DFT results

N₂ on Ir(111) precovered with C5HF6O2 (hfac) at 1.9 per nm², 1.61 nm² cell, hfac: hexafluoroacetylacetonate
functional: RPBE//rev-vdW-DF2
remark: the same calculation in rev-vdW-DF2 missed its lab check on clean surfaces; the clean surface's cell may differ in width
adsorption energy penalty vs. the clean surface (positive = weaker binding): 0.37 eV

adsorbed HCOO on Rh(111) (cyclopentadienyl precoverage 1.3 nm⁻²), surface cell area 1.57 nm²
functional: r²SCAN+rVV10//rev-vdW-DF2
remark: the same calculation in rev-vdW-DF2 missed its lab check on clean surfaces; the slab's lower magnetic state isn't used; the clean surface's cell may differ in width
adsorption energy penalty vs. the clean surface (positive = weaker binding): -0.12 eV

Ru(dmbd)(CO)3 adsorbed on Ru(10-15) precovered with 5.9 NH per nm², 1.69 nm² cell, dmbd: 2,3-dimethylbutadiene
functional: RPBE//rev-vdW-DF2
remark: the same calculation in rev-vdW-DF2 missed its lab check on clean surfaces; the layer rearranges into a higher form than its reference, and a lower one may exist; an adsorbed state may be short-lived; it may split as it lands; the search may have missed a lower arrangement of the layer
adsorption energy penalty vs. the clean surface (positive = weaker binding): 1.60 eV

H₂ on the Al/Co-terminated (110) surface of CoAl at an initial CH₃ coverage of 7.7 nm⁻², surface cell area 0.91 nm²
functional: rev-vdW-DF2
remark: this method missed its lab check on clean surfaces; it may split as it lands; an adsorbed state may be short-lived
adsorption energy penalty vs. the clean surface (positive = weaker binding): -0.03 eV

AlH(CH3)2 adsorbed on Al-terminated RuAl(100) precovered with 1.9 chd per nm², 1.61 nm² cell, chd: 1,3-cyclohexadiene
functional: optB88-vdW//rev-vdW-DF2
remark: the same calculation in rev-vdW-DF2 missed its lab check on clean surfaces; the clean surface's cell may differ in width
adsorption energy penalty vs. the clean surface (positive = weaker binding): -0.10 eV

(CH3)2NNH2 adsorbed on Mo(110) precovered with 1.1 PhMe per nm², surface cell area 1.75 nm²
functional: r²SCAN+rVV10//rev-vdW-DF2
remark: the same calculation in rev-vdW-DF2 missed its lab check on clean surfaces; the clean surface's cell may differ in width
adsorption energy penalty vs. the clean surface (positive = weaker binding): 0.28 eV

SiH₂I₂/Si-terminated NbSi₂(10-12) with an I precoverage of 5.2 nm⁻², surface cell area 1.53 nm²
functional: RPBE//rev-vdW-DF2
remark: the same calculation in rev-vdW-DF2 missed its lab check on clean surfaces; the surface itself rearranges; an adsorbate has partly split; an adsorbed state may be short-lived; it may split as it lands; it binds differently on the clean surface
adsorption energy penalty vs. the clean surface (positive = weaker binding): 0.78 eV

Al(C₂H₅)₃ adsorbed on an Al/Ni-terminated NiAl(110) slab already carrying 1.2 iPr-amd per nm², 1.64 nm² cell, iPr-amd: N,N'-diisopropylacetamidinate
functional: r²SCAN+rVV10//rev-vdW-DF2
remark: the same calculation in rev-vdW-DF2 missed its lab check on clean surfaces; the layer rearranges into a higher form than its reference, and a lower one may exist; the clean surface's cell may differ in width
adsorption energy penalty vs. the clean surface (positive = weaker binding): 0.47 eV

AlH(CH₃)₂ on Al-terminated Al₃Ti(110) with 17.1 preadsorbed Al atoms per nm², surface cell area 1.4 nm²
functional: optB88-vdW//rev-vdW-DF2
remark: the same calculation in rev-vdW-DF2 missed its lab check on clean surfaces; an adsorbed state may be short-lived
adsorption energy penalty vs. the clean surface (positive = weaker binding): 0.19 eV

SiH₃CH₃ adsorbed on the C₆H₆-precovered, Si-terminated C54-TiSi₂(111) surface (1.7 C₆H₆/nm²), surface cell area 1.82 nm²
functional: rev-vdW-DF2
remark: this method missed its lab check on clean surfaces; an adsorbed state may be short-lived; the clean surface's cell may differ in width; it binds differently on the clean surface
adsorption energy penalty vs. the clean surface (positive = weaker binding): -0.06 eV

MoI4 adsorbed on Si-terminated tetragonal MoSi2(112) precovered with 5.6 I per nm², 1.24 nm² cell
functional: RPBE//rev-vdW-DF2
remark: the same calculation in rev-vdW-DF2 missed its lab check on clean surfaces; the surface itself rearranges; an adsorbed state may be short-lived; it may split as it lands; the search may have missed a lower arrangement of the layer; it binds differently on the clean surface
adsorption energy penalty vs. the clean surface (positive = weaker binding): 2.04 eV

Ni(CH₂CHCH₂)₂ on the Ni/Si-terminated (111) surface of NiSi at an initial N(CH₃)₂ coverage of 2.6 nm⁻², surface cell area 1.16 nm²
functional: r²SCAN+rVV10//rev-vdW-DF2
remark: the same calculation in rev-vdW-DF2 missed its lab check on clean surfaces; the layer rearranges into a higher form than its reference, and a lower one may exist; it binds differently on the clean surface
adsorption energy penalty vs. the clean surface (positive = weaker binding): 1.70 eV

RhCl₃ on Al/Rh-terminated RhAl(110) with 11.9 preadsorbed H atoms/nm², surface cell area 1.01 nm²
functional: rev-vdW-DF2
remark: this method missed its lab check on clean surfaces; it may split as it lands; an adsorbed state may be short-lived
adsorption energy penalty vs. the clean surface (positive = weaker binding): 0.04 eV

SiH₃Cl/Si-terminated Mo₃Si(110) with an O precoverage of 17.0 nm⁻², surface cell area 1.35 nm²
functional: r²SCAN+rVV10//rev-vdW-DF2
remark: the same calculation in rev-vdW-DF2 missed its lab check on clean surfaces; the surface itself rearranges; the layer rearranges into a lower form than its reference; it may split as it lands; the search may have missed a lower arrangement of the layer; may include a further rebuilding of the surface; it binds differently on the clean surface
adsorption energy penalty vs. the clean surface (positive = weaker binding): 1.31 eV

SiH₂I₂ on Co/Si-terminated CoSi(100) with 5.1 preadsorbed I atoms/nm², surface cell area 1.17 nm²
functional: r²SCAN+rVV10//rev-vdW-DF2
remark: the same calculation in rev-vdW-DF2 missed its lab check on clean surfaces; it may split as it lands; an adsorbate has partly split; an adsorbed state may be short-lived; the search may have missed a lower arrangement of the layer; the slab's lower magnetic state isn't used; it binds differently on the clean surface
adsorption energy penalty vs. the clean surface (positive = weaker binding): 2.31 eV

adsorbed SiH₂I₂ on the mixed Ru/Si-terminated (110) surface of CsCl-type RuSi with a precoverage of 12.3 F atoms per nm², surface cell area 0.97 nm²
functional: optB88-vdW//rev-vdW-DF2
remark: the same calculation in rev-vdW-DF2 missed its lab check on clean surfaces; the surface itself rearranges; the layer rearranges into a lower form than its reference; an adsorbed state may be short-lived; it may split as it lands; the layer has a lower arrangement that the search missed; may include a further rebuilding of the surface; it binds differently on the clean surface
adsorption energy penalty vs. the clean surface (positive = weaker binding): 0.92 eV

SiH₂I on Si-terminated tetragonal WSi₂(112) with 12.9 preadsorbed O atoms per nm², surface cell area 1.24 nm²
functional: rev-vdW-DF2
remark: this method missed its lab check on clean surfaces; the surface itself rearranges; an adsorbed state may be short-lived; may include a further rebuilding of the surface
adsorption energy penalty vs. the clean surface (positive = weaker binding): 0.58 eV

SiH₂I₂/Si-terminated TaSi₂(10-12) with an F precoverage of 15.7 nm⁻², surface cell area 1.53 nm²
functional: rev-vdW-DF2
remark: this method missed its lab check on clean surfaces; the surface itself rearranges; it may split as it lands; an adsorbed state may be short-lived; the layer has a lower arrangement that the search missed; the search may have missed a lower arrangement of the layer; may include a further rebuilding of the surface; it binds differently on the clean surface
adsorption energy penalty vs. the clean surface (positive = weaker binding): 0.65 eV

AlH(CH3) adsorbed on Al-terminated θ-CuAl2(001) precovered with 2.2 Me-amd per nm², 1.83 nm² cell, Me-amd: N,N'-dimethylacetamidinate
functional: r²SCAN+rVV10//rev-vdW-DF2
remark: the same calculation in rev-vdW-DF2 missed its lab check on clean surfaces; the layer has a lower arrangement that the search missed; the clean surface's cell may differ in width
adsorption energy penalty vs. the clean surface (positive = weaker binding): -0.14 eV

SiH2Cl2 adsorbed on Ni-terminated δ-Ni2Si(100) (axes b < a < c) precovered with 22.9 Ni per nm², surface cell area 1.05 nm²
functional: r²SCAN+rVV10//rev-vdW-DF2
remark: the same calculation in rev-vdW-DF2 missed its lab check on clean surfaces; may include the slab's own magnetism; an adsorbed state may be short-lived; it may split as it lands; it binds differently on the clean surface
adsorption energy penalty vs. the clean surface (positive = weaker binding): 1.02 eV

RhCl(CO) adsorbed on a MnP-type RhSi(011) slab (axes b < a < c), Si-terminated and precovered with 3.8 Cl per nm², surface cell area 1.58 nm²
functional: rev-vdW-DF2
remark: this method missed its lab check on clean surfaces; an adsorbed state may be short-lived
adsorption energy penalty vs. the clean surface (positive = weaker binding): 0.14 eV